DFT results

crystal; system; functional; remark; ⁹⁵Mo quadrupolar coupling constant C_Q [MHz]
m-HfO2; Mo(Hf) center, charge -1, spin 3/2, about C1 symmetry, nucleus: Mo with 6 O at 2.02 to 2.24 Å, part of the defect and with the most spin; r²SCAN on HSE06 geometries; not checked against measurements; -0.94